transition-state theory with Eckart tunneling on ωB97M-V//ωB97X-D3(BJ) predicts that the gas-phase reaction NH3 + SiF(OSiH3)3 → HF + Si(NH2)(OSiH3)3 (second reactant: a molecular model of a fluoride; surface modeled: silica) (remark: not checked against measurements) has a decadic logarithm of the reaction rate constant in cm³ per molecule per second at 100 °C in the high-pressure limit of -27.2, a decadic logarithm of the reaction rate constant in cm³ per molecule per second at 200 °C in the high-pressure limit of -24.4, a decadic logarithm of the reaction rate constant in cm³ per molecule per second at 300 °C in the high-pressure limit of -22.5 and a decadic logarithm of the reaction rate constant in cm³ per molecule per second at 400 °C in the high-pressure limit of -21.2. r2SCAN-D4//ωB97X-D3(BJ) predicts that the gas-phase ion-pair formation e⁻ + Rh(thd)(CO)2 → Rh(thd)(CO)⁻ + CO⁺ + e⁻ (thd: 2,2,6,6-tetramethyl-3,5-heptanedionato) (remark: not checked against measurements) has a minimum energy thermochemically required for the reaction at 0 K of 14.63 eV. r2SCAN with semicore states predicts that an O atom (bonded to 1 In, 1 Ga and 1 Zn at 1.81 to 2.20 Å) in amorphous In-Ga-Zn oxide (In:Ga:Zn = 3:1:1) (defect-free, quenched sample 2) (remark: such values missed their lab check; a learned potential made the glass) has a ¹⁷O C_Q of -3.52 MHz. r2SCAN+rVV10 gives one tantalum atom on an unsupported InSe monolayer with one selenium vacancy on the upper side (remark: this method missed its lab check; a lower state that displaces an atom of the sheet isn't counted) an E_ads at the most favorable site, referenced to the isolated atom, positive for binding of 4.99 eV, an energy of the Ta atom at its global minimum site, bulk Ta as reference of 3.31 eV and an energy change from an adatom on the pristine sheet to the most stable site of -0.47 eV. r2SCAN+rVV10//rev-vdW-DF2 predicts that the H-elimination step cyclo[CH(CH₂CH₃)CH₂CH₂CH₂CH₂]* → cyclo[C(CH₂CH₃)CH₂CH₂CH₂CH₂]* + H* on an Ir(211) slab (remark: not checked against measurements) has a ΔE_rxn (species adsorbed separately) of -0.80 eV. r2SCAN meta-GGA predicts that Hf₀.₇₅Zr₀.₂₅O₂ in the monoclinic P21/c structure with 3.12% O-site vacancies, uncompensated (fully relaxed, single Hf₂₄Zr₈O₆₂ SQS) (remark: not checked against measurements) has a mean static dielectric constant at fixed strain of 18.4, an orientationally averaged ε∞ of 5.00, a smallest principal component of the clamped static dielectric tensor of 15.2, a median principal value of the static relative permittivity tensor, constant strain of 19.0 and a maximum principal value of the clamped static dielectric tensor (constant strain) of 21.0. RPBE ΔSCF on r2SCAN+rVV10 geometries predicts that an F atom (bonded to C, and to Mo of the surface; F-C 1.45 Å, F-surface Mo 2.34 Å; one of 2 alike) of intact adsorbed hexafluorobutadiene on Mo(110) (clean surface) (areal coverage of 0.89 per square nanometer) (remark: its lab check passed, but had no case like this; at best metastable, as a reacted form is lower) has a F 1s core-level binding energy relative to EF (calibrated against one experimental peak) of 685.79 eV. rev-vdW-DF2 gives the clean AlN(10-10) surface with an adsorbed Mn_4 cluster (most stable cluster geometry obtained, surface reaction not included) (remark: the same calculation in r2SCAN+rVV10 missed its lab check; its magnetic state differs between methods; the flat form isn't level) an Eb/n relative to isolated adatoms (positive = attractive) of 0.44 eV, an energy to remove one atom from the cluster as an isolated adatom of 0.76 eV, a cluster binding energy per atom with respect to atoms in vacuum (> 0 if bound) of 2.54 eV and a fragmentation energy into adsorbed clusters of 2 and 2 atoms of 0.60 eV. r2SCAN with HSE06 band edges predicts that the Cr_{Ta} defect in Ta₃N₅ (Cmcm) (8f position, 6-fold N coordination at mean distance 2.09 Å, μi set to the elemental phases) (remark: not checked against measurements) has a formation energy for EF in the middle of the band gap of 3.60 eV and an energetically most favorable charge state, Fermi level halfway between VBM and CBM of -1 e. PBE0-D3(BJ) predicts that the gas-phase reaction Pb(OtBu)4 → Pb(OtBu)3 + OtBu has a length of the Pb-O bond to the dissociating ligand before dissociation of 2.064 Å, a summed Wiberg-Mayer bond order to the departing ligand of 0.70, a compliance-based force constant of the bond that breaks of 242 N/m, a net charge on the dissociating ligand in the undissociated reactant from Bader analysis of -0.51 e and a De to unrelaxed fragments of 222 kJ/mol. RPBE predicts that a 3-atom Co cluster on TiN(111) capped by 1 ML F occupying the N sites of the following layer (most stable cluster geometry obtained, surface reaction not included) (remark: the same calculation in r2SCAN+rVV10 missed its lab check; rests on an intact structure that is metastable against reacting with the surface; a cluster changed between flat and heaped in this method; an idealized termination) has an Eb/n relative to isolated adatoms (positive = attractive) of 0.81 eV, an energy to remove one atom from the cluster as an isolated adatom of 1.41 eV, an E_form per atom (vs. bulk metal) of 2.78 eV and a cluster binding energy per atom with respect to atoms in vacuum (> 0 if bound) of 1.57 eV. DFT-LDA gives wurtzite GaN co-doped with Li (8.33% of cation sites) and Hf (16.7% of cation sites) (fully relaxed, single Ga₃₆Hf₈Li₄N₄₈ SQS) (remark: not checked against measurements) a thickness-extensional coupling factor squared, k_t² of 9.0 %.